Calculated properties

formula; space group; case; theory; remark; result
rutile-structured TiO2 with 2 aluminum substituted for titanium and 1 missing oxygen atom per 16 formula units; -; min-energy config. found, (110) film, 50% of full strain to MoO2 lattice, SG Cm, ideal rutile axes, a ≤ b; PBEsol; "the same calculation in r2SCAN+rVV10 missed its lab check; the rutile cell can't hold a distortion that may lower it; for one orientation of the dopants; the cell is polar, so this may be a frozen ferroelectric's response; r2SCAN+rVV10 missed a lab check of how strain shifts anatase's soft mode; undoped rutile TiO2 comes out much too soft"; "soft-mode frequency along a 59 cm-1; soft-mode frequency along b 59 cm-1; soft-mode frequency along c 92 cm-1; soft-mode share of the ionic permittivity along a 0.48; soft-mode share of the ionic permittivity along b 0.48; soft-mode share of the ionic permittivity along c 0.32"
hydroxylated α-cristobalite SiO2(101) (single silanols, 4.9 OH/nm²); -; "band of the antisymmetric C-H stretch of CH3 bonded to N (the lower in wavenumber of 2 such; 3 modes per cell) at the reacting site after the step O-Hf(C5H5)(NMe2)2* → O-HfH(C5H5)(NMe2)* + MeN=CH2 (earlier: HfCp(NMe2)3 binds at O-H and loses NMe2 as HNMe2), cell area 1.6 nm²"; r2SCAN+rVV10; the product may have lower forms; "mean length of the stretching bonds 1.099 Å; Cartesian force constant between the bond's two atoms (along the bond) 28.2 eV/Å²"
KHg2; Imma; r2SCAN structure, axes a < b < c; HSE06 + Boltzmann transport with a constant mean free path; not checked against measurements; "transverse orbital magnetoresistance Δρ/ρ (averaged over three axes, with field times mean free path at 100 T nm) 1.9 %; transverse orbital magnetoresistance Δρ/ρ (averaged over three axes, with field times mean free path at 1000 T nm) 45 %; longitudinal orbital magnetoresistance Δρ/ρ (averaged over three axes, with field times mean free path at 100 T nm) 1.5 %; longitudinal orbital magnetoresistance Δρ/ρ (averaged over three axes, with field times mean free path at 1000 T nm) 26 %"
gas-phase dissociative electron attachment e⁻ + PHEt → PH + C2H5⁻; -; -; PBE0-D3(BJ)//ωB97X-D3(BJ); not checked against measurements; thermochemical threshold energy at 0 K 3.12 eV
wurtzite AlN; P63mc; Ge on Al's site next to Si on Al's site, charge 0, Cs symmetry; HSE06 at r2SCAN's lattice; -; mean distance from Si to 2 N neighbours (for the defect's Si) 1.736 Å
breaking of the Sn-O bond by aqueous F⁻ in tin silicate modeled as the cluster Sn(OH)3-OSi(OH)3; -; 3 additional explicit water molecules, 1 M etchant, pathway in which the metal first binds the incoming group; r2SCAN-D4/SMD//B3LYP-D4; "this method missed its lab check; includes the metal's uptake of water; the metal may hold too few waters; forms with a further bridge, which can be much lower, were left out"; Gibbs energy of the product complex relative to the separated reactants (25 °C) -58.9 kJ/mol
the reaction Ir(CH2CHCH2)(CO)3* + H* → Ir(CO)3* + CH3CHCH2* on Ir(211); -; -; harmonic transition-state theory on optB88-vdW//rev-vdW-DF2; "the same calculation in rev-vdW-DF2 missed its lab check on barriers; only an estimate, as no saddle converged"; log10 of the backward rate constant in s⁻¹ (300 °C, per site at unit coverages) -6.1
cyclic CH2CH2CH2CHCH adsorbed on Al-terminated Al3Ta(110); -; -; detailed balance with unit sticking on optB88-vdW//rev-vdW-DF2; the same calculation in rev-vdW-DF2 missed its lab check on binding energies; "log10 of the desorption rate constant in s⁻¹ (200 °C) 10.6; log10 of the desorption rate constant in s⁻¹ (300 °C) 11.8; log10 of the desorption rate constant in s⁻¹ (400 °C) 12.6"
polar orthorhombic Hf0.5Zr0.5O2 (space group Pca2_1) with 12.5% of the cations replaced by Nb and 6.25% of the anions replaced by N; -; cell and ions relaxed to zero stress, single Hf14Zr14Nb4O60N4 SQS cell; PBEsol; not checked against measurements; "Hill bulk modulus 215 GPa; Hill shear modulus 108 GPa"
indium gallium zinc oxide; No. 10; Cr incorporated on the Ga sublattice, Ga and Zn ordered in rows, charge +1, spin 1, about Cs symmetry, nucleus: O with 1 Cr at 1.81 Å, 1 Ga at 1.95 Å and 1 Zn at 2.06 Å, 1.81 Å from the atom with the most spin, mean of 2 alike; r2SCAN on HSE06 geometries; -; "quadrupole coupling eQVzz/h of ¹⁷O 6.01 MHz; net spin on the atom (in its Voronoi cell) 0.015 electrons"
gaseous TeHMe; -; -; PBE0-D3(BJ); -; "dipole moment 1.20 D; HOMO energy -6.10 eV; calculated HOMO-LUMO gap 5.28 eV; zero-point energy 112.7 kJ/mol; standard entropy at 298 K 279 J/(mol K); harmonic wavenumber of the strongest infrared band 2151 cm-1"
fluorinated hexagonal wurtzite (P6_3mc) ZnO(10-10) with 11.9 F/nm²; -; reaction Zn* + CO(g) → Zn(CO)* at a top Zn atom (originally bonded to 4 F and 1 O), 1.34 nm² surface cell; ωB97M-V//r2SCAN+rVV10; "not checked against measurements; the surface is metastable, as it has a lower form"; reaction energy of the ligand's uptake -0.25 eV
free-standing (110) film of 8 cation layers cut from zinc blende (F-43m) GaN; -; indices in the a, b, c = 4.5, 4.5, 4.5 Å setting, adsorbate-free; one-shot HSE06 on r2SCAN+rVV10 orbitals and geometries; "not checked against measurements; the k-mesh can miss a band edge"; "ionisation energy (mean of both faces) 6.59 eV; electron affinity (mean of both faces) 3.79 eV; calculated band gap (counting any surface states) 2.80 eV"
Rh(CH3C(O)CHC(CH2)O)(C2H4)2 adsorbed on Rh(111) precovered with 15.9 Si per nm²; -; 1.57 nm² cell; RPBE//rev-vdW-DF2; "the same calculation in rev-vdW-DF2 missed its lab check on clean surfaces; it binds differently on the clean surface"; change in adsorption energy from the clean surface (positive if weaker) 0.12 eV
H_Te in free-standing monolayer 2H-MoTe2; -; -; rev-vdW-DF2; "its spin or shape changed in this method; such values missed their lab check"; "transition level above valence band (+1/0) 0.27 eV; transition level below conduction band (+1/0) 0.84 eV; transition level relative to the vacuum level (+1/0) -4.81 eV; transition level above valence band (0/-1) 1.00 eV; transition level below conduction band (0/-1) 0.11 eV; transition level relative to the vacuum level (0/-1) -4.08 eV"
gaseous Mo(NH2)(OH)F4; -; -; ωB97X-D3(BJ); -; dipole moment 3.71 D
unsupported 4-cation-layer (001) slab cleaved from ferroelectric o-ZrO2 (Pca21); -; [001] polar axis, 1×2 in-plane supercell, 1 extra O²⁻ on the positive surface and 1 missing from the negative surface per 53 Å²; HSE06 on r2SCAN+rVV10 geometries; "not checked against measurements; it may have no barrier to the lower form; only metastable"; "surface energy (mean of both faces) 1.76 J/m2; energy relative to the bulk monoclinic (P21/c) phase 794.6 meV per cation; vacuum level at the polarization's positive face minus that at its negative face -0.89 eV"
oxidative addition RhH(CO)3(g) + H2(g) → RhH3(CO)3(g); -; -; ωB97X-D3(BJ); -; "transition-state entropy at 298 K and 1 bar (relative to the separated reactants, singlet path, step 1 of 2) -86.6 J/(mol K); zero-point contribution to the transition-state enthalpy (relative to the separated reactants, singlet path, step 1 of 2) 3.6 kJ/mol"
near-interface Ge dangling bond with two Si and one Ge back-bonds at SiO2 on strain-relaxed Si0.5Ge0.5(001); -; 0.9 Å into the Si0.5Ge0.5 from interface 1, total charge 0, reaction: Ge• + HF → Ge-F + H; RPBE; "one path at one site in one model; the released atom ends up bonded, not free; not checked against measurements"; forward barrier 1.15 eV
sapphire (aluminium oxide); -; H in an interstitial position adjacent to N incorporated on the O sublattice, charge 0, C1 symmetry, local vibrational mode: the 2nd highest of 3, a bend or wag of H across its bond to N; r2SCAN; -; "isotope shift of the harmonic wavenumber (D in place of the defect's H) -337.1 cm-1; harmonic H/D wavenumber ratio (D in place of the defect's H) 1.367"
Nb-doped InGaZnO4 (R3m, 11.1% of Ga sites substituted, 1.4×10²¹ cm⁻³); -; non-SOC calculation, crystal with distinct Ga and Zn layers, ordered array of charge-neutral dopants, local symmetry Cs, undoped lattice constants from r2SCAN; r2SCAN; "not checked against measurements; another form is close in energy, and other methods may prefer it"; Fermi level above the conduction band edge 1.268 eV
CH3C(CH)C(CH2)CH3 adsorbed on Ru(10-11); -; -; optB88-vdW//rev-vdW-DF2; the same calculation in rev-vdW-DF2 missed its lab check; formation energy (against CH4(g) and H2(g)) 3.48 eV
amorphous In-Zn oxide (In:Zn = 1:3); -; "In atom (bonded to 6 O; 3.64 Å from the defect) at interstitial H (charge -1; as a hydroxyl; nearest metals Zn at 2.2 Å, Zn at 2.3 Å, In at 2.5 Å, In at 2.6 Å and In at 2.6 Å)"; HSE06 on r2SCAN geometries; "such values missed their lab check, which had only other elements; a learned potential made the glass; it may ionize in a larger cell; metals trap two of the electrons, and in HSE06 such forms are almost never as stable as charge +1; includes a lasting rearrangement of the glass"; quadrupole coupling C_Q of ¹¹⁵In -76 MHz
gaseous YCl3(PH3)⁺; -; doublet, cation of: trichloro(phosphine)yttrium; ωB97X-D3(BJ); -; "zero-point energy 0.856 eV; lowest harmonic wavenumber 44 cm-1; highest harmonic wavenumber 2583 cm-1"